DFT results

r2SCAN, static, by perturbation theory run on RbZnCl3 (Cmc2_1, no. 36) finished: largest static nonlinear optical coefficient d for parallel polarisations = 1.11 pm/V, powder average of the second-order non-linear coefficient d at zero frequency = 0.45 pm/V
r2SCAN, static, by perturbation theory run on Bi4O4Se3 (Amm2, no. 38) finished: largest static nonlinear optical coefficient d for parallel polarisations = 27.83 pm/V, powder average of the second-order non-linear coefficient d at zero frequency = 15.64 pm/V